MACE-MPA-0 (machine-learned potential) predicts that MgPdGa in Pnma, no. 62 (remark: doubtful: it relaxed to a cell whose proportions differ from the given one's by over 8%) has an E_f of -0.61 eV per atom.